P on Si's site next to a vacancy of O in HfSiO4 (space group I41/amd) (in its lowest form at each charge) was studied in DFT-HSE06 (remark: not checked against measurements), where its V_rel (q = -3, EF = VBM) equals 9.4 Å³, its relaxation volume for q = -3, EF at the CBM equals -2.4 Å³, its change in formation energy per unit tensile biaxial strain in the (001) plane for charge state -3 with the Fermi level at the valence band maximum equals -202 meV/%, its strain sensitivity of the defect formation energy under [100] uniaxial tensile stress, signed minimum over orientations (q = -3, Fermi level at VBM) equals -127 meV/% and its maximum strain derivative of the defect formation energy over orientations, uniaxial tension along [100], charge state -3, Fermi level at the VBM equals -65 meV/%.

Within optB88-vdW//rev-vdW-DF2, TaN (space group P-62m) (remark: not checked against measurements) is found to have a Gibbs formation energy at 200 °C under 1 bar N2, from solid Ta, harmonic phonons of -1.082 eV atom⁻¹, a Gibbs formation energy at 300 °C under 1 bar N2, from solid Ta, harmonic phonons of -1.031 eV atom⁻¹ and a Gibbs formation energy at 400 °C under 1 bar N2, from solid Ta, harmonic phonons of -0.980 eV atom⁻¹.

Within ωB97M-V/SMD//B3LYP-D4 with no outer waters, the aqueous conversion of [Cr(OH)(H2O)4]⁺ (square pyramidal, quintet) to [Cr(OH)(H2O)3]⁺ (square planar, quintet) (any H2O consumed or released counted as liquid water) (remark: not checked against measurements) is found to have a standard free energy change ΔG° at 25 °C of 6.8 kJ/mol.

Within HSE06 on r2SCAN+rVV10 geometries, Hf0.5Zr0.5O2:Ti (Pca2₁, Ti on 6.25% of cation sites) (film orientation (001), biaxial strain -1%, one Hf15Zr15Ti2O64 SQS, switching path: uniform, via tetragonal) is found to have a calculated bandgap (at the transition state) of 4.9 eV.